Calculated properties

We ran r²SCAN+rVV10 on Fe/Fe(100), single adatom (remark: this method missed its lab check on metal adatoms) and found that its Eb of the adatom relative to the free atom (negative = bound) is -4.039 eV. We ran PBEsol + defect scattering theory on interstitial boron (B_{i}) in titanium silicide (TiSi) (Pnma) (remark: not checked against measurements; only the initial slope, as a whole at.% may add far less) and found that its orientationally averaged specific residual resistivity (dilute limit) is 29.7 μΩ cm per at.%. When copper on a lattice site (CuC) in C (Fd-3m) (charge -2, spin 1/2, about Cs symmetry, nucleus: C with 3 C at 1.48 to 1.50 Å and 1 Cu at 1.78 Å, 1.78 Å from the atom with the most spin, mean of 2 alike) is calculated with r²SCAN on HSE06 geometries, the Voronoi spin population of the atom is 0.056 electrons. We ran a collision-limit estimate on ωB97M-V//PBE0-D3(BJ) on the gas-phase reaction IrCp(C2H4)(CO) → IrCp(CO) + C2H4 (remark: not checked against measurements; a ground state's spin is unsure) and found that its log10 of the upper-bound first-order rate constant (s⁻¹) in the high-pressure limit at 200 °C is -7.9, its log10 of the upper-bound first-order rate constant (s⁻¹) in the high-pressure limit at 300 °C is -3.2 and its log10 of the upper-bound first-order rate constant (s⁻¹) in the high-pressure limit at 400 °C is 0.1. We ran r²SCAN-D4//PBE0-D3(BJ) on the gas-phase reaction SiHMe(OEt)2 + NH3 → SiHMe(NH2)(OEt) + EtOH (remark: not checked against measurements) and found that its molar enthalpy of reaction, Δ_rH_m, at 298 K is 48.9 kJ/mol. When the reaction Ti(C6H6)2* → Ti(cyclo[CCHCHCHCHCH])(C6H6)* + H* on Al-terminated Al3Ti(110) is calculated with rev-vdW-DF2 (remark: the barrier may be too low, as DFT didn't follow the whole path), the length of the breaking C-H bond in the transition state is 1.49 angstrom, the TS imaginary mode frequency with a frozen slab (absolute value) is 854 1/cm, the net adsorbate charge at the transition state from Bader analysis is -0.48 e and the zero-point energy contribution to the forward activation barrier is -0.16 eV. When cation–anion codoped Pca2₁ HfO2 (Sc on 12.5% of cation sites, F on 6.25% of anion sites) (zero external stress, random alloy modelled by one Hf28Sc4O60F4 SQS) is calculated with DFT-HSE06 (remark: not checked against measurements), the ⟨ε∞⟩ is 4.28. We ran RPBE on a zinc substitutional on silicon (ZnSi) in molybdenum silicide (MoSi2) (I4/mmm) (remark: not checked against measurements) and found that its formation energy above that of the most favorable Zn site, at the Mo-rich extreme where the formation energy of a native defect falls to zero is 0.00 eV, its formation energy above that of the most favorable Zn site, at the Si-rich extreme where the formation energy of a native defect falls to zero is 1.82 eV and its ΔEf relative to the most stable Zn site (midpoint chemical potentials) is 0.00 eV. When HfO2:(Y,Nb) in the polar Pca2₁ phase, on 6.25% and 6.25% of cation sites respectively ((001) film, 0% biaxial strain, one Hf28Y2Nb2O64 SQS) is calculated with DFT-r2SCAN (remark: not checked against measurements), the lattice parameter a is 5.257 angstrom, the b-axis lattice parameter is 5.043 angstrom and the c-axis lattice parameter is 5.072 angstrom. When the gas-phase reaction PtCl2(tmeda) → PtCl(tmeda) + Cl (tmeda: tetramethylethylenediamine) is calculated with PBE0-D3(BJ) (remark: not checked against measurements), the bond dissociation enthalpy at 298 K is 391.0 kJ/mol and the entropy of reaction, ΔS_rxn (T = 298 K, P = 1 bar) is 160 J/(mol K). When a C atom (bonded to 2 F and C, and to Cu of the surface; one of 2 alike) of intact adsorbed C2F4 on clean Cu(111) surface (θ = 1.14 nm⁻²) is calculated with r²SCAN on r²SCAN+rVV10 geometries, the net Bader charge of the carbon atom in the ground state is 0.94 e, the Bader charge of C with the core hole (hole charge included) is 0.21 e and the core-hole-induced increase in the adsorbate's Bader electron count (overestimates CT) is 0.81. We ran HSE06 on r²SCAN geometries on β-Ga2O3 (C2/m) with Ti on 8.33% of the Ga sites (3.2×10²¹ cm⁻³) (periodic array of neutral dopants, site beside 6 O, at the undoped r2SCAN lattice, no spin-orbit coupling) (remark: not checked against measurements) and found that its mean energy of the second-lowest minority-spin Ti d level in the conduction band (above the valence band edge) is 7.54 eV, its bottom of the second-lowest minority-spin Ti d level in the conduction band (above the valence band edge) is 7.41 eV, its top of the second-lowest minority-spin Ti d level in the conduction band (above the valence band edge) is 7.81 eV, its filling of the second-lowest minority-spin Ti d level in the conduction band is 0.0 % and its share on Ti of the second-lowest minority-spin Ti d level in the conduction band is 62 %.